Calculated properties

1. BIBO (B3BiO6): r²SCAN shifted to the HSE06 gap+SOC onset of direct absorption at 1 per μm 5.14 eV, theoretical onset above band gap 0.28 eV, onset of direct absorption at 10 per μm 5.26 eV, direct absorption at 589 nm 0.00 per μm, efficiency of an ideal solar cell 0.5 μm thick by direct absorption 0.0 %
2. AlAs2LiNa2 (Ibam, #72): r²SCAN+SOC valence spin splitting 0.00 meV, valence spin splitting coefficient α 0.00 eV Å, conduction spin splitting 0.00 meV, conduction spin splitting coefficient α 0.00 eV Å
3. SiTeCl (C2/m): r²SCAN+rVV10 shifted to the HSE06 gap refractive index at 589 nm (along a) 2.10, refractive index at 589 nm (perpendicular to the ab plane) 2.44, refractive index at 589 nm (along b) 2.78
4. ZnC2O4·4H2O (P3_121, #152): r²SCAN+rVV10 mean Bader charge (Zn) 1.44 e, mean Bader charge (H) 0.64 e, mean Bader charge (C) 1.74 e, mean Bader charge (O) -1.25 e
5. B3CuLi3O7 (P-1, #2): r²SCAN+U mean Bader charge (Li) 0.90 e, mean Bader charge (Cu) 1.24 e, mean Bader charge (B) 2.41 e, mean Bader charge (O) -1.60 e
6. BaO8P2W (C2/m, #12): hybrid DFT (HSE06) theoretical least direct gap 1.78 eV
7. Cl4KU (C2/c, #15): r²SCAN+U electrons per atom (filled shells, K 3p) 6.0, band centre from the valence band top (filled shells, K 3p) -13.56 eV, electrons per atom (filled shells, U 6d) 1.9, electrons per atom (filled shells, U 5f) 3.0, band centre from the valence band top (filled shells, U 5f) -0.61 eV, electrons per atom (filled shells, Cl 3p) 5.4
8. Ag2GeTe4Tl2 (Fmm2, #42): DFT (r2SCAN) r2SCAN gap without the coupling 0.32 eV
9. F6Hg2Nb (P-31m, #162): r²SCAN+rVV10 permittivity at 633 nm (ε1) 2.2, permittivity at 633 nm (ε2) 0.13
10. Al2Fe3W2 (R3m, #160): DFT (r2SCAN) volume 13 Å³ per atom
11. MgNZr6 (P-1, #2): DFT (r2SCAN) electrons per atom (filled shells, Zr 4d) 3.0, band centre from the Fermi level (filled shells, Zr 4d) -1.37 eV, electrons per atom (filled shells, N 2p) 4.0, band centre from the Fermi level (filled shells, N 2p) -4.97 eV
12. Bi2CuO4 (P4/ncc, #130): DFT (r2SCAN) elastic constant (C11) 92.5 GPa, elastic constant (C12) 57.4 GPa, elastic constant (C13) 36.0 GPa, elastic constant (C33) 109 GPa, elastic constant (C44) 19.2 GPa, elastic constant (C66) 63.0 GPa
13. Sr8Sn2Si (C2/m): DFT (r2SCAN) shear modulus 13.2 GPa, Young's modulus 33.3 GPa, Poisson ratio 0.26, density 3.70 g/cm³, hydrostatic bulk modulus 21.7 GPa, universal anisotropy index 1.2
14. Co3Fe (P2/m, #10): DFT (r2SCAN) elastic constant (C44) 81.0 GPa, elastic constant (C55) 111 GPa, elastic constant (C66) 137 GPa, elastic constant (C15) 47.1 GPa, elastic constant (C25) -33.0 GPa, elastic constant (C35) -13.3 GPa
15. Co2NiTi3 (P4/mmm, #123): DFT (r2SCAN) absorption of a small sphere in water (400 to 700 nm) 8.6 μm²/μm³, absorption of a small sphere in water (700 to 1350 nm) 7.4 μm²/μm³
16. GeO5ScY (C2/c, #15): DFT (r2SCAN) electrons per atom (filled shells, Ge 4p) 1.0, band centre from the valence band top (filled shells, Ge 4p) -4.18 eV, electrons per atom (filled shells, O 2p) 5.0, band centre from the valence band top (filled shells, O 2p) -2.26 eV